Simulation summary

PtIn3 (P42/mnm), (001) surface by GGA-PBE -> work function 4.00 eV
SrAgSn (Pnma), (101) surface by GGA-PBE -> work function 2.78 eV
RhB (101̄1) (No. 194) by r²SCAN -> work function 5.24 eV
LaMgPd₂ (110) (No. 225) by r²SCAN -> work function 2.82 eV
PaAs₂ (001) (No. 129) by GGA-PBE -> work function 4.46 eV
CsBaPt₄ (110) (No. 216) by r2SCAN+rVV10 -> work function 2.74 eV
Ca₂Pd₃Ga (101̄1) (No. 166) by r²SCAN -> work function 2.80 eV
Ca₃La₈N₉H₂ (401) (No. 12) by r2SCAN+rVV10 -> work function 2.16 eV
fluorite-type LaH₂ (110) by r2SCAN+rVV10 -> work function 1.75 eV
CrSi₂ (103) (No. 139), treated as non-magnetic by GGA-PBE -> work function 4.56 eV [observed: CrSi2 (C40, P6222): work function = 3.9 eV]
LiBaPd (001) (No. 129) by r²SCAN -> work function 2.22 eV
CaCo2Al4Si3 (P-3m1), (0001) surface, no spin by r²SCAN -> work function 2.07 eV
LaRhSi₂ (111) (No. 63) by r2SCAN+rVV10 -> work function 4.00 eV
CsZrTe₂ (101̄4) (No. 166) by r2SCAN+rVV10 -> work function 2.65 eV
MgGa (100) (No. 88) by r²SCAN -> work function 3.71 eV
MnP-type PdGe (011) by r2SCAN+rVV10 -> work function 4.72 eV